Computed values

Crystal & System & Functional & Remark & E$_{TS}$(covered) − E$_{TS}$(clean), both relative to the gas phase [eV] \\
\hline
reaction HI* → H* + I* on Ru(0001) precovered with 1.3 hfac per nm² & 1.59 nm² cell, hfac: hexafluoroacetylacetonate & rev-vdW-DF2 & this method missed its lab check on clean surfaces' barriers; the clean surface's value is doubtful; the saddle is mainly another motion than the bond's breaking; the clean surface's cell may differ in width & -0.18 \\
the reaction Rh(cod)(Cp)* + O* → Rh(Cp)* + cyclo[CH(O)CH2CH2CHCHCH2CH2CH]* on Rh(111) precovered with 5.1 O per nm² & 1.57 nm² cell, cod: 1,5-cyclooctadiene & RPBE//rev-vdW-DF2 & the barrier may be too high, as the path starts above the reactants' lowest state; the clean surface's value is doubtful; only an estimate, as no saddle converged; the clean surface's cell may differ in width & 2.34 \\
reaction Ir(EtCp)(cod)* → Ir(cyclo[C(CHCH3)CHCHCHCH])(cod)* + H* on Ir(211) precovered with 5.5 H per nm² & 1.82 nm² cell, cod: 1,5-cyclooctadiene & RPBE//rev-vdW-DF2 & the clean surface was searched harder than the layer & 1.48 \\
decomposition of surface-bound Al(CH$_3$)$_2$Cl to surface-bound Al(CH$_3$)$_2$ and Cl on Al-terminated Al$_3$Ti(110) bearing an Cl precoverage of 10.0 per nm² & 1.4 nm² surface supercell & r2SCAN+rVV10//rev-vdW-DF2 & the same calculation in rev-vdW-DF2 missed its lab check on clean surfaces' barriers; the surface itself rearranges; counts from the reactant's rearranged layer; may include a further rebuilding of the surface; the clean surface's value is doubtful & 3.84 \\